Calculated properties

According to rev-vdW-DF2, Cu(CH3C(O)CHC(CH2)O)(P(CH3)3) adsorbed on Al/Cu-terminated η2-CuAl(001) (axes b < c < a) (remark: a bond is so stretched that an adsorbate may be little more than its pieces) has a d(Cu_ads–Al_surf), shortest of 2.44 angstrom, a shortest adsorbate-surface Cu-Cu bond length of 2.48 angstrom, a d(C_ads–Al_surf), shortest of 2.15 angstrom, a d(O_ads–Al_surf), shortest of 1.82 angstrom, a maximum C–C bond distance in the adsorbate of 1.50 angstrom and a length of the longest C-O bond within the adsorbed species of 1.33 angstrom.

At the r2SCAN+rVV10 level, one Kr atom in hydrogenated amorphous silicon carbonitride (SiCN:H) with 21% H (modelled as Si46N32C26H28) (at one cell's bottleneck, in a ring of 10 Si, 7 C and 3 N atoms, centred 1.73 Å from the nearest atom of the undisturbed glass, closest contact Kr to H 2.34 Å, at the transition state) (remark: the glass is a bond-switching model) shows a highest harmonic normal-mode frequency of the gas species with the glass network fixed of 170 cm-1 and an ω_harm of the guest (2nd highest mode, fixed host) of 60 cm-1.

At the HSE06 on r2SCAN geometries level, an O atom (bonded to 2 In and 2 Zn; 3.27 Å from the defect) at an O vacancy holding one H (charge +1; as H on metal; the missing O was bonded to 1 In and 2 Zn; nearest metals Zn at 1.7 Å, Zn at 1.9 Å, In at 2.2 Å, Zn at 3.3 Å and Zn at 3.5 Å) in amorphous In-Zn oxide (In:Zn = 1:1) (remark: such values missed their lab check; a learned potential made the glass) shows a ¹⁷O NMR quadrupolar coupling parameter C_Q of -1.84 MHz.

According to rev-vdW-DF2 + harmonic transition-state theory, near-surface diffusion of atomic B into the Nb(110) slab (from the most stable adsorbed state of B to its most stable absorbed state at depth ≤ 2.15 Å, at 1.6 atoms/nm²) (remark: not checked against measurements) has a log10 of the rate coefficient in 1/s at 200 °C of 6.1, a log10 of the rate coefficient in 1/s at 300 °C of 7.3 and a log10 of the rate coefficient in 1/s at 400 °C of 8.1.

According to r2SCAN+rVV10//rev-vdW-DF2, SiCl4 on Si-terminated Mo3Si(110) with 14.8 F atoms per nm² preadsorbed (slab area 1.35 × 10⁻¹⁴ cm² per cell) (remark: the same calculation in rev-vdW-DF2 missed its lab check on clean surfaces; the surface itself rearranges; the layer has a lower arrangement that the search missed; may include a further rebuilding of the surface) has a binding energy to the surface (negative if bound) of -0.42 eV and a shift in adsorption energy vs. the clean surface (positive if weaker) of 0.05 eV.

According to HISS, As on N's site next to interstitial N in wurtzite GaN in P63mc (net spin 0 μB at charge +1 and 1 μB at charge 0, in a metastable form at charge +1) (remark: the pair isn't bound at some charges; such values missed their lab check) has a vertical PL energy, conduction band electron captured by the defect at q = +1 of 1.77 eV, a vertical optical ionization energy, electron to the conduction band, initial charge state 0 of 2.81 eV, a vertical emission energy for radiative hole capture at charge state 0 of 1.25 eV and a vertical valence-band-to-defect transition energy, initial charge +1 of 2.29 eV.

At the rev-vdW-DF2 level, gaseous Nb(C5H15N2Si)2(NtBu)(NMe2) (C5H15N2Si has SMILES CN(C)[N-][Si](C)(C)C) (from the crystal with space group P21/c, 4 formula units per primitive cell, hypothetical packing copied from the Ta analogue) shows a permanent dipole moment of 3.02 D and an average Nb–N bond length of 2.108 angstrom.

According to HSE06-D3(BJ)//r2SCAN+rVV10, the reaction Hf* + 4 F* + 2 Zn(C2H5)2(g) → Hf vacancy + HfF2(C2H5)2(g) + 2 ZnF(C2H5)(g) at a top Hf atom (originally bonded to 6 F) on amorphous HfOF2 (1.39 nm² cell) (remark: r2SCAN+rVV10 missed its lab check on which materials etch; one site of one small amorphous model) has a net reaction energy per atom removed of 4.73 eV.

According to r2SCAN, the complex formed by a Sc atom occupying a Zr lattice site and H in an interstitial position in monoclinic ZrO2 (ground-state structure at each charge state q) (remark: not checked against measurements) has a relaxation volume in charge state 0 of -1.2 Å3, a slope of the defect formation energy versus biaxial strain in the (001) plane (tensile positive) for charge state 0 of -35 meV/% and a ∂E_form/∂ε for [100] uniaxial loading with free lateral relaxation, tensile strain positive, charge 0 of -7 meV/%.

At the RPBE on r2SCAN geometries level, an Os atom occupying a N lattice site in N5 Ta4 in I4/m (most favorable crystallographically distinct site) (remark: not checked against measurements) shows a solution energy of Os relative to bulk Os and N2 of 4.60 eV.

According to CCSD(T)//ωB97X-D3(BJ), the gas-phase dissociative electron attachment e⁻ + AlCl3(py) → AlCl2(py)⁻ (as loosely held pieces) + Cl (py: pyridine) (remark: not checked against measurements; a ground state's spin is unsure) has a 0 K thermochemical threshold energy of 3.98 eV.

At the r2SCAN+rVV10 level, SiH2Cl2 on an otherwise clean Ru(10-10) surface (molecular adsorption, coverage 1.09 nm⁻²) (remark: at best metastable, as a reacted form is lower in r2SCAN+rVV10) shows an E_def,surf of 0.03 eV, an adsorbate preparation energy of 0.03 eV, an adsorbate-slab interaction energy, excluding deformation energies of -1.17 eV, a nonlocal correlation contribution to the adsorption energy (dispersion) of -0.45 eV, an adsorption-induced change in zero-point energy of 0.01 eV and a largest harmonic wavenumber of the adsorbed species of 2266 cm-1.